Crystal  Space group  Case  Theory  E_f [eV]
zirconium nickel bismuth antimonide Zr3Ni4Bi2Sb2  Fmm2  neutral Zr-site vacancy (site 1 of 2), 33-atom cell, from the pure elements  r²SCAN  4.12